DSH run on Ga2AlBP4 [P3m1] finished: theoretical band-gap energy = 1.5 eV
optB88-vdW run on rhombohedral ZrTeH2 [R-3m, no. 166] finished: mean atomic volume = 15 Å³ per atom
r2SCAN run on orthorhombic Pt5Al3 [Cmmm, no. 65] finished: mass per unit volume = 15.06 g/cm^3, average nearest-neighbor distance = 2.603 Å, a-axis lattice constant = 7.392 Å, length of lattice vector b = 7.967 Å, cell parameter along the c axis = 3.955 Å, average distance from the Pt site to the atoms in its nearest-neighbour shell = 2.768 Å; vs expt.: Pt5Al3 (Pbam): density 15.342 g/cm³ (X-ray)
r2SCAN run on monoclinic Ca2Al4SeS7 [Pm, no. 6] finished: average distance from Se to its 2 nearest neighbors = 2.386 Å, average distance from S to its 2 nearest neighbors = 2.264 Å
PBEsol run on tetragonal W2V2Ge3Si5 [P4mm, no. 99] finished: electron-phonon resistivity at 300 K = 17 μΩ-cm
PBEsol run on cubic ordered Al0.875In0.125 [Fm-3m, no. 225] finished: mean density of states in a window of roughly ±0.2 eV centred on EF = 0.422 states/eV per atom
HSE06 run on tetragonal ZrMoIr6 [P4/mmm, no. 123] finished: mean density of states in a window of roughly ±0.2 eV centred on EF = 0.258 states/eV per atom
HSE06 run on orthorhombic Ba4Pd4Te3Se [Imm2, no. 44], +3% biaxial strain in the (010) plane finished: mean atomic volume = 29 Å³ per atom
SCAN+rVV10 run on orthorhombic ordered Ta1.5Nb2.5Pt [Amm2, no. 38] finished: theoretical band-gap energy = 0.0 eV
r2SCAN run on cubic TiIrZnAl [F-43m, no. 216], -3% uniaxial strain along [111], other dimensions held finished: theoretical minimum direct band gap = 1.107 eV
AM05 run on orthorhombic GaAlPSb [Pmc21, no. 26] finished: mean atomic volume = 24 Å³ per atom
evGW0@r2SCAN run on monoclinic K4Pd2S5O [Cm, no. 8] finished: theoretical band-gap energy = 1.6 eV
N12-SX run on trigonal MgCd2S3 [P-3m1, no. 164] finished: theoretical minimum direct band gap = 2.467 eV
HSE06 run on rhombohedral Ba2Zn3 [R-3m, no. 166] finished: theoretical band-gap energy = 0.0 eV
vdW-DF-cx run on monoclinic Li2CrOF5 [Cm, no. 8] (remark: doubtful: it includes the strain energy of another functional's geometry) finished: formation enthalpy = -2.7 eV per atom
DD-RSH-CAM run on orthorhombic ordered CaS0.25Se0.75 [Cmmm, no. 65], -3.6% biaxial strain in the (001) plane, other dimensions held finished: theoretical minimum direct band gap = 3.327 eV